HSE06 on r²SCAN+rVV10 geometries gives Sc in place of Ga paired with O in place of N at the 180° domain wall on (10-10) in wurtzite GaN (the zigzag inversion boundary IDB*, charge +1, defect at (0.333, 0.667, 0) and (0.333, 0.667, -0.5) of the non-polar parent's cell, one defect per 99 Å² of wall) (remark: not checked against measurements; uncorrected for its images' field, which can attract the wall) a binding energy between defect and domain wall, Eb > 0 for attraction of -0.018 eV and an absolute value of the defect energy difference between the two domains of 0.298 eV.